* anti-CdCl2-type caesium oxide(11$\bar{2}$0) slab, 18.6 Å thin film: PBEsol+D3(BJ) E$_{vac}$ − E$_{VBM}$ 2.23 eV
* ferroelectric LiNbO3 (R3c), (11-20) surface, 10.4 Å film: r2SCAN E$_{vac}$ − E$_{VBM}$ 7.27 eV